CaMg$_2$Hg$_3$O$_6$ [C2/m, monoclinic]
functional: revPBE0
cell volume per atom: 15.0 Å³ per atom

BaZnOS [P3m1]
functional: HSE06
theoretical smallest valence-to-conduction band gap at the same k-point: 3.555 eV

Pb4SnSe2Te3 [C2/m], (010) surface, 8.9 Å film
functional: PBEsol
VBM depth below vacuum: 4.68 eV

Ti5Ru4Ga [P4/mmm]
functional: PET-OMat-S (machine-learned potential)
elastic constant C$_{44}$: 85.55 GPa
Poisson's ratio (Hill): 0.293
polycrystalline longitudinal sound velocity: 6.077 km/s
polycrystalline shear wave velocity: 3.290 km/s
Θ$_D$ (elastic): 444.7 K

Si$_2$GeSn [Fmm2, orthorhombic], (010) face, 14.5 Å slab, dangling bonds saturated with H
functional: PBEsol
VBM depth below vacuum: 4.23 eV

FeIr$_5$ [Cm, monoclinic], (010) face, 4.1-Å-thick slab
functional: HSE12s
density of states within about 0.2 eV of the Fermi energy: 0.485 states/eV per atom
spin polarization ratio near the Fermi energy: -3.66 %
maximum atom-resolved spin moment: 3.903 Bohr magnetons

InAl4P3Sb2 [R3m]
functional: PET-OMAD-S (machine-learned potential)
elastic constant C$_{44}$: 25.66 GPa
Poisson's ratio (Hill): 0.304
estimated Vickers hardness (empirical correlation): 4.338 GPa
polycrystalline longitudinal sound velocity: 5.204 km/s
polycrystalline shear wave velocity: 2.761 km/s
Θ$_D$ (elastic): 315.7 K

Ta$_3$Nb$_4$Mn [P4/mmm, tetragonal], (110) face, 11.3-Å-thick slab
functional: HISS
theoretical energy gap: 0.00 eV